First-principles data

Crystal & System & Method & Remark & Indium-115 quadrupolar coupling C_Q [MHz] & Quadrupolar asymmetry parameter η_Q \\
\hline
a-InGaZnO₄ at a low density of 5.24 g/cm³ & In atom (bonded to 6 O; 3.47 Å from the defect) at an O vacancy holding one H (charge +1; as H on metal; the missing O was bonded to 1 In, 1 Ga and 1 Zn; nearest metals Ga at 1.6 Å, Zn at 2.1 Å, In at 2.5 Å, Zn at 3.0 Å and In at 3.6 Å) & DFT (r2SCAN) & such values missed their lab check, which had only other elements; a learned potential made the glass & 194 & 0.61 \\